Calculated properties

[DFT-HSE06] PdGeF8 [Imm2]: magnetic moment per atom = 0.00 μB/atom
[r2SCAN+U] AlVO₃ [No. 148]: magnetic moment per atom = 0.00 μB/atom
[r2SCAN+U] NiFe₃O₆ [No. 1] (remark: the magnetic order is undecided): magnetic moment per atom = 0.40 μB/atom
[DFT-r2SCAN] Nb₅Te₄ [No. 87]: magnetic moment per atom = 0.00 μB/atom
[r2SCAN+rVV10] Cs₂NaRhI₆ [No. 225]: magnetic moment per atom = 0.00 μB/atom
[DFT-r2SCAN] Rb₂HfBi₂ [No. 72]: magnetic moment per atom = 0.00 μB/atom
[DFT-r2SCAN] TlPb₂SbTe₄ [No. 65]: magnetic moment per atom = 0.00 μB/atom
[DFT-r2SCAN] KMnFeS₃ [No. 20]: magnetic moment per atom = 1.67 μB/atom
[r2SCANh] LiCd2AlO4 [I-4]: magnetic moment per atom = 0.00 μB/atom
[r2SCAN+rVV10] La2O2Br [R-3m]: magnetic moment per atom = 0.00 μB/atom
[DFT-PBEsol] FeBe₃ [No. 59]: magnetic moment per atom = 0.00 μB/atom
[DFT-r2SCAN] LaZn [No. 63]: magnetic moment per atom = 0.13 μB/atom
[DFT-r2SCAN] ZnThTa2O8 [P2]: magnetic moment per atom = 0.00 μB/atom
[r2SCAN+U] CdNiF₅ [No. 2]: magnetic moment per atom = 0.00 μB/atom
[DFT-r2SCAN] Li₃FeZrN₃ [No. 160]: magnetic moment per atom = 0.00 μB/atom
[DFT-PBE] ZnBeCl₄ [No. 82]: magnetic moment per atom = 0.00 μB/atom
[DFT-PBE] rubidium tungstate (Rb₂WO₄) [No. 11]: magnetic moment per atom = 0.00 μB/atom
[DFT-r2SCAN] ordered K₀.₅Li₀.₅MnAs [No. 129]: magnetic moment per atom = 0.00 μB/atom
[DFT-PBE] La2Te2S [Ibam]: magnetic moment per atom = 0.00 μB/atom
[r2SCAN+D4] LaAcMo₂N₆ [No. 8]: magnetic moment per atom = 0.00 μB/atom
[r2SCAN+U] NaTl₂CeI₆ [No. 225] (remark: the magnetic order is undecided): magnetic moment per atom = 0.10 μB/atom
[r2SCAN+rVV10] ordered Rb₁.₅K₀.₅NaP [No. 164]: magnetic moment per atom = 0.00 μB/atom
[DFT-HSE06] Na₂LiAl₃P₄ [No. 115]: magnetic moment per atom = 0.00 μB/atom
[r2SCANh] ilmenite sodium bismuthate(V) [No. 148]: magnetic moment per atom = 0.00 μB/atom
[DFT-r2SCAN] BaHf(BO₃)₂ [No. 167]: magnetic moment per atom = 0.00 μB/atom
[DFT-r2SCAN] SrPbTi2O6 [R3m]: magnetic moment per atom = 0.00 μB/atom
[DFT-HSE06] LiNdTiO₄ [No. 129] (remark: 4f moments left out): magnetic moment per atom = 0.00 μB/atom
[r2SCAN+U] nickel metaphosphate (NiP₂O₆) [No. 162]: magnetic moment per atom = 0.00 μB/atom
[DFT-r2SCAN] Sr₃YTi₂O₈ [No. 99] (remark: the magnetic order is undecided): magnetic moment per atom = 0.04 μB/atom
[DFT-r2SCAN] Fe₁₁Co₃Sn₂ [No. 221]: magnetic moment per atom = 2.25 μB/atom
[r2SCAN+rVV10] ZrNb₆C [No. 139]: magnetic moment per atom = 0.00 μB/atom
[DFT-r2SCAN] skutterudite iridium triphosphide [No. 204]: magnetic moment per atom = 0.00 μB/atom